{"compound": "ordered W0.75Mo0.25O3", "space_group": "I4mm", "system": "(001) in-plane biaxial strain of +1%, no out-of-plane cell relaxation", "method": "DFT-PBEsol", "mean nearest-neighbor separation [Å]": 1.836, "smallest first-neighbour distance of tungsten [Å]": 1.756, "maximum first-shell bond length around tungsten [Å]": 1.919}
{"compound": "PdPt5Ge3 (palladium platinum germanide)", "space_group": "Amm2", "system": "shear strain of +5.4% between the [100] and [001] directions", "method": "DFT-PBEsol", "average DOS within approximately ±0.2 eV of the Fermi level [states/eV per atom]": 0.214, "E(ε) − E(0) [meV per atom]": 10.54, "shear component of the stress tensor [GPa]": 4.073}
{"compound": "Al4HfZrC5 (aluminum hafnium zirconium carbide)", "space_group": "R3m", "system": "(0001) in-plane biaxial strain of -1.5%", "method": "PET-OMat-S (machine-learned potential)", "atomic volume [Å^3/atom]": 11.7}
{"compound": "PtPdGeSi", "space_group": "Pmn21", "system": "+1% uniaxial deformation along [001]", "method": "DFT-PBE", "average DOS within approximately ±0.2 eV of the Fermi level [states/eV per atom]": 0.251, "E(ε) − E(0) [meV per atom]": 0.658, "applied uniaxial stress (σ > 0 for tension) [GPa]": 1.310}
{"compound": "InAuSb2 (indium gold antimonide)", "space_group": "P-4m2", "method": "SevenNet-l3i5 (machine-learned potential)", "formation energy from the elements [eV atom⁻¹]": -0.02}
{"compound": "SnPbSi2O8", "space_group": "Imm2", "system": "at a pressure of 5 GPa", "method": "DFT-PBEsol", "electron effective mass [m₀]": 0.24}
{"compound": "CoSi", "space_group": "P63/mmc", "system": "started as wurtzite", "method": "DFT (LDA)", "formation energy from the elements [eV atom⁻¹]": 0.10, "measured": "CoSi (FeSi type, P213): formation enthalpy -24 kcal/mol"}
{"compound": "Ag-Pt-Ni compound Ag2PtNi", "space_group": "P3m1", "method": "DFT-PBE", "atomic volume [Å^3/atom]": 15.6}